Simulation summary

formula; space group; case; theory; remark; result
Sb2Te3 (diantimony tritelluride); -; recoiling Sb atom, tetradymite, 6 Te neighbours, 140 atoms, 0 K, r2SCAN+rVV10 lattice, kick direction [-0.49 -0.51 1 -0.26], 24° off the nearest bond, impact parameter 1.3 Å at the Te atom 2.9 Å downstream, one simulation after a 13.1 eV kick; r²SCAN molecular dynamics; -; "potential energy relative to the perfect crystal at 78.09 fs 7.05 eV; potential energy relative to the perfect crystal at 113.96 fs 7.17 eV; potential energy relative to the perfect crystal at 172.74 fs 7.88 eV; potential energy relative to the perfect crystal at 261.74 fs 8.90 eV; potential energy relative to the perfect crystal at 389.24 fs 8.16 eV; potential energy relative to the perfect crystal at 576.74 fs 6.77 eV"
BN; F-43m; recoiling B atom, bonded to 4 N, 184-atom cell at 0 K, kicked about 3° off [-1-1-1], 68° from pointing at a bonded neighbour, on a line that passes 0.2 Å from the N atom 4.7 Å ahead, one trajectory after a recoil of 61.6 eV; r²SCAN; not checked against measurements; maximum potential energy along the trajectory relative to the perfect crystal 43.89 eV
GaN (gallium mononitride); P6_3mc, No. 186; recoiling Ga atom, wurtzite, PKA bonded to 4 N, 192-atom supercell at 0 K, recoil direction [-0.73 1 -0.27 -0.28], 43° from the direction to a bonded neighbor, impact parameter 1.0 Å with the N atom 3.6 Å ahead, single trajectory at a PKA energy of 61.6 eV; r²SCAN; not checked against measurements; maximum potential energy along the trajectory relative to the perfect crystal 47.34 eV
GaP (gallium monophosphide); F-43m, No. 216; recoiling Ga atom, E_PKA = 18.8 eV, single run, coordination 4 P, 144-atom box, 0 K, recoil angle ≈3° to [100] and 53° to a PKA-to-neighbor bond vector, impact parameter b = 1.8 Å for P 4.2 Å ahead; r²SCAN molecular dynamics; -; potential energy relative to the perfect crystal at 654.04 fs 10.86 eV
GaSb (gallium(III) antimonide); F-43m, No. 216; recoiling Sb atom, 144-atom simulation box at 0 K, one trajectory at recoil energy 15.7 eV, 4 bonded Ga neighbours, knock-on along [0.17 -1 0.01] at 48° to the direction towards one of them, Ga atom 4.8 Å forward along the recoil axis and 1.8 Å off it; RPBE on r²SCAN geometries; not checked against measurements; maximum potential energy along the trajectory relative to the perfect crystal 11.40 eV
SiO2 (silicon(IV) oxide); -; recoiling Si atom, alpha-quartz phase, 4 bonds to oxygen, simulation cell of 180 atoms at 0 K, initial velocity roughly 3° from [10-10] and 50° from head-on to a bonded neighbour, O atom 4.0 Å forward along that line and 1.0 Å off it, one run with recoil energy 35.7 eV; r²SCAN molecular dynamics; -; "potential energy relative to the perfect crystal at 3.59 fs 5.05 eV; potential energy relative to the perfect crystal at 5.07 fs 7.25 eV; potential energy relative to the perfect crystal at 7.4 fs 8.56 eV; potential energy relative to the perfect crystal at 10.78 fs 10.70 eV; potential energy relative to the perfect crystal at 16.22 fs 15.50 eV; potential energy relative to the perfect crystal at 24.63 fs 22.96 eV"